Calculated properties

compound & space group & case & method & result \\
\hline
Pt5Cu2Al7 & Cmmm & -2.4% biaxial strain in the (001) plane, other dimensions held & SOGGA & average DOS within approximately ±0.4 eV of the Fermi level 0.229 states/eV per atom; direction-averaged in-plane stress σ$_{ip}$ (positive for tension) -10.95 GPa \\
WHfS$_{2}$Te$_{2}$ & P$\bar{3}$m1 & at a pressure of 4.5 GPa & HSE06+D3(BJ) & average DOS within approximately ±0.4 eV of the Fermi level 0.344 states/eV per atom \\
BaZnGa$_{2}$Ge & F222 & I$\bar{4}$m2 configuration & r2SCAN & average DOS within approximately ±0.4 eV of the Fermi level 0.296 states/eV per atom \\
SrMn2Al9 & P6/mmm & - & r2SCAN & average DOS within approximately ±0.4 eV of the Fermi level 0.324 states/eV per atom; spin polarisation near the Fermi level -42.85 %; largest atomic spin magnetic moment 1.988 μB \\
TaMo$_{3}$Se$_{6}$Te$_{2}$ & Cm & [100] axis strained uniaxially by +2% & r2SCAN+D3(BJ) & average DOS within approximately ±0.4 eV of the Fermi level 0.376 states/eV per atom; E(ε) − E(0) 1.107 meV atom⁻¹; uniaxial normal stress (compression negative) 0.770 GPa \\
Sr$_{2}$ZrBiO$_{6}$ & P2$_{1}$/c & under uniaxial strain of +1.5% in the [010] direction, other dimensions fixed & PBEsol & average DOS within approximately ±0.4 eV of the Fermi level 0.210 states/eV per atom; E(ε) − E(0) 2.010 meV atom⁻¹; uniaxial normal stress (compression negative) 3.268 GPa \\
YBa$_{2}$Ag$_{3}$O$_{6}$ & P4/mmm & at a pressure of 4 GPa & HSE06 & average DOS within approximately ±0.4 eV of the Fermi level 0.082 states/eV per atom \\
Cr$_{2}$OTeBr$_{2}$ & Pmmn & at a pressure of 1 GPa & PBEsol & average DOS within approximately ±0.4 eV of the Fermi level 0.531 states/eV per atom; spin polarisation near the Fermi level 86.09 %; largest atomic spin magnetic moment 3.795 μB \\